Relaxed structures from a DFT study of the aqueous cleavage of the Si-O bond of SiF3-OSi(OH)3 (a cluster model of SiO2) by water; 4 further explicit waters

They can include metastable forms and fragments. Learned potentials proposed many of the starting structures.

The reactants' complex (3 F, 13 H, 9 O and 2 Si atoms, singlet), relaxed in B3LYP-D4 in a continuum of water:
27
pbc="F F F"
O 0.93 -1.104 0.86
Si -0.689 -0.889 0.827
O -1.414 -2.328 0.683
O -1.299 -0.163 2.137
O -1.023 0.059 -0.493
Si -0.628 0.639 -1.908
F -1.389 1.984 -2.254
F -1.07 -0.379 -3.052
F 0.925 0.848 -2.142
O 1.821 -2.464 -1.424
O -0.624 -3.699 -1.474
O -1.504 2.532 2.108
O 0.357 2.684 0.051
O 2.371 1.106 0.917
H 1.513 -0.288 0.927
H -1.17 -2.888 -0.108
H -1.382 0.824 2.162
H 1.644 -1.997 -0.576
H 2.561 -3.06 -1.236
H -1.111 -3.413 -2.262
H 0.284 -3.317 -1.576
H -2.403 2.847 1.915
H -1.253 2.974 2.935
H -0.319 2.744 0.763
H 0.534 3.597 -0.217
H 2.643 1.376 1.807
H 1.696 1.776 0.631

The products' complex (3 F, 13 H, 9 O and 2 Si atoms, singlet), relaxed in B3LYP-D4 in a continuum of water:
27
pbc="F F F"
O -0.199 2.81 -0.568
Si 0.941 1.818 0.02
O 2.385 2.566 0.073
O 1.095 0.459 -0.907
O 0.686 1.406 1.596
Si -2.574 0.02 -0.748
F -3.473 -0.214 -2.167
F -1.667 0.228 0.68
F -3.718 -0.77 0.11
O -2.634 1.685 -0.903
O 2.419 -0.583 2.558
O -0.083 -2.855 0.132
O -1.268 -0.847 -1.374
O 2.158 -1.673 0.256
H -1.123 2.473 -0.695
H 2.8 2.863 -0.75
H 0.265 -0.013 -1.172
H 1.815 0.177 2.392
H -3.103 2.002 -1.69
H -1.392 -1.16 -2.284
H 2.028 -1.069 3.301
H -0.182 0.987 1.74
H -0.574 -2.201 -0.421
H -0.085 -3.682 -0.376
H 1.288 -2.24 0.241
H 2.295 -1.336 1.221
H 1.902 -0.849 -0.264

An intermediate (3 F, 13 H, 9 O and 2 Si atoms, singlet), relaxed in B3LYP-D4 in a continuum of water:
27
pbc="F F F"
O 0.591 -1.817 -1.542
Si -0.026 -1.816 -0.035
O 1.128 -1.292 1.004
O -0.374 -3.357 0.396
O -1.352 -0.891 0.068
Si -2.021 0.596 0.28
F -3.651 0.674 0.322
F -2.094 0.893 -1.405
F -2.039 0.438 1.996
O 2.774 0.714 0.234
O 0.151 -0.49 3.35
O 0.118 0.535 -2.891
O 1.111 2.096 -1.065
O -1.032 1.951 0.42
H 0.488 -1.009 -2.097
H 0.828 -1.042 1.925
H -1.046 -3.843 -0.105
H 3.494 0.369 -0.318
H 1.832 1.538 -0.549
H -0.083 -1.213 3.953
H -0.705 -0.148 3.015
H 0.15 0.674 -3.85
H 2.247 -0.077 0.519
H 0.284 2.116 -0.477
H -0.813 0.67 -2.608
H 0.837 1.548 -1.872
H -0.796 2.179 1.333

The products' complex (3 F, 13 H, 9 O and 2 Si atoms, singlet), relaxed in B3LYP-D4 in a continuum of water:
27
pbc="F F F"
O 1.53 -1.313 1.612
Si 0.823 -0.009 2.338
O 0.905 -0.316 3.946
O 1.604 1.395 2.075
O -0.679 0.092 1.742
Si 0.787 1.583 -1.674
F 2.115 0.652 -1.267
F -0.629 2.391 -2.093
F 1.48 2.016 -3.085
O -2.712 -0.047 -1.622
O -1.959 -1.873 0.437
O 0.605 -2.107 -0.793
O 1.017 2.523 -0.319
O -0.142 0.127 -1.666
H 2.433 -1.563 1.862
H 0.709 0.402 4.567
H 1.443 1.841 1.206
H -3.166 0.763 -1.335
H -3.138 -0.301 -2.457
H -1.147 -0.678 1.315
H -1.193 -2.26 -0.029
H 1.066 -1.914 0.063
H 0.355 3.219 -0.186
H 1.219 -2.622 -1.338
H -2.391 -1.325 -0.25
H -1.16 0.121 -1.707
H 0.224 -0.797 -1.345

An intermediate (3 F, 13 H, 9 O and 2 Si atoms, singlet), relaxed in B3LYP-D4 in a continuum of water:
27
pbc="F F F"
O 1.561 2.077 -0.466
Si 1.77 0.652 0.294
O 3.316 0.555 0.815
O 0.691 0.565 1.525
O 1.583 -0.614 -0.701
Si 0.864 -1.398 -1.934
F 0.1 -2.792 -1.578
F 2.223 -2.246 -2.4
F 0.829 -0.628 -3.37
O -1.859 1.554 1.074
O -0.08 -1.954 2.184
O -0.798 -0.625 -1.659
O -2.133 -1.163 0.468
O -0.991 2.006 -1.456
H 0.681 2.225 -0.888
H 3.611 1.156 1.515
H 0.456 -0.339 1.854
H -0.947 1.343 1.381
H -2.241 2.149 1.736
H -0.253 -2.192 3.109
H 0.51 -2.647 1.846
H -1.325 -0.896 -0.82
H -0.884 0.37 -1.734
H -2.256 -0.238 0.777
H -1.485 -1.542 1.104
H -1.487 2.032 -0.6
H -1.452 2.592 -2.075

An intermediate (3 F, 13 H, 9 O and 2 Si atoms, singlet), relaxed in B3LYP-D4 in a continuum of water:
27
pbc="F F F"
O -2.461 -1.763 1.122
Si -1.035 -0.978 1.052
O -0.768 -0.184 2.444
O 0.144 -2.051 0.771
O -1.024 0.135 -0.203
Si -2.096 1.679 -0.501
F -2.048 1.238 -2.066
F -3.181 0.951 0.478
F -3.156 2.918 -0.834
O 0.903 -0.064 -1.739
O 2.916 0.508 0.032
O -0.956 2.663 0.121
O 1.06 1.683 1.682
O 0.718 -2.828 -1.78
H -3.266 -1.227 1.197
H -0.066 0.511 2.375
H 0.308 -2.413 -0.134
H 0.948 -1.029 -1.926
H 1.695 0.134 -1.181
H 3.336 -0.286 0.402
H 3.651 1.069 -0.262
H -0.19 2.284 0.616
H 0.01 -3.23 -2.308
H -0.189 0.062 -0.886
H 1.797 1.29 1.154
H 1.465 2.344 2.263
H 1.485 -3.414 -1.89

An intermediate (3 F, 13 H, 9 O and 2 Si atoms, singlet), relaxed in B3LYP-D4 in a continuum of water:
27
pbc="F F F"
O 0.64 -1.448 2.268
Si 0.015 -0.005 1.786
O -1.538 0.071 2.283
O 0.822 1.254 2.482
O 0.178 0.196 0.201
Si 0.747 -0.631 -1.166
F 1.862 -1.569 -0.312
F -0.432 -1.849 -1.096
F 1.311 -1.191 -2.643
O 2.826 2.007 0.733
O 2.024 0.73 -1.362
O -2.767 -1.387 0.294
O -2.704 0.966 -1.107
O -0.418 0.441 -2.168
H 1.311 -1.812 1.664
H -2.147 -0.478 1.738
H 0.926 1.289 3.445
H 3.685 1.688 1.051
H 2.189 1.807 1.457
H 2.357 1.215 -0.526
H 2.787 0.519 -1.924
H -3.45 -2.074 0.322
H -2.014 -1.763 -0.206
H -2.915 0.142 -0.604
H -3.409 1.059 -1.766
H -0.557 0.157 -3.085
H -1.331 0.664 -1.759
